Computed values

| Crystal | Space group | System | Functional | Calculated minimum direct band gap [eV] |
|---|---|---|---|---|
| Sn6SiO8 | P63mc | (0001) in-plane biaxial strain of -2.4% | HSE06 | 2.018 |
| Ga5Al3As8 | P3m1 | ordered P3m1 structure with 38% unlike-atom pairs | PBE | 0.482 |
| GaBP2 | P3m1 | - | PW91 | 0.878 |
| InTe | - | two-dimensional crystal, in-plane ε_xx = ε_yy = +1% | PBE0@PBE | 2.438 |